With GGA-PBEsol, we obtain for BaZnTe₂O₇ (space group Ama2) (-1% equibiaxial strain in (001)) (remark: without LO-TO splitting) a highest zone-center phonon of 769 cm-1. Calculations on MgSnO$_2$ (space group No. 107) (-0.5% isotropic strain within the (100) plane) with PET-OMat-S+D3(BJ) (machine-learned potential) (remark: without LO-TO splitting) yield a highest zone-center phonon of 570 cm-1. Calculations on InGaSe$_2$Te (space group No. 8) with rVV10 (remark: without LO-TO splitting) yield a highest zone-center phonon of 268 cm-1. With GGA-PBEsol, we obtain for PbCdSe$_2$ (space group No. 129) (remark: without LO-TO splitting) a highest zone-center phonon of 162 cm-1. Calculations on HfZr3Se6Te2 (space group P3m1) with r2SCAN+D3(BJ) (remark: without LO-TO splitting) yield a highest zone-center phonon of 259 cm-1. With GGA-PBEsol, we obtain for Sn$_7$Se$_5$Te$_2$ (space group No. 166) (remark: without LO-TO splitting) a highest zone-center phonon of 153 cm-1. With r²SCAN, we obtain for dicopper tin trisulfide (space group No. 44) (remark: without LO-TO splitting) a highest zone-center phonon of 350 cm-1. Calculations on Mg$_2$La (space group No. 227) with GGA-PBEsol (remark: without LO-TO splitting) yield a highest zone-center phonon of 304 cm-1. Calculations on Lu$_2$AlSn$_3$O$_6$ (space group No. 12) with MACE-MPA-0 (machine-learned potential) (remark: without LO-TO splitting) yield a highest zone-center phonon of 486 cm-1. With GGA-PBEsol, we obtain for BaCu$_4$As$_2$ (space group No. 65) (under 15 GPa pressure) (remark: without LO-TO splitting) a highest zone-center phonon of 302 cm-1. Calculations on SrAg$_2$O$_2$ (space group No. 164) with r²SCAN (remark: without LO-TO splitting) yield a highest zone-center phonon of 370 cm-1. Calculations on NaBaSF (space group P4/nmm) with r²SCAN (remark: without LO-TO splitting) yield a highest zone-center phonon of 322 cm-1.